First-principles data

[r2SCAN+rVV10] triclinic OsBr3Cl2 [P-1, #2]: atomic volume = 27.1 Å^3/atom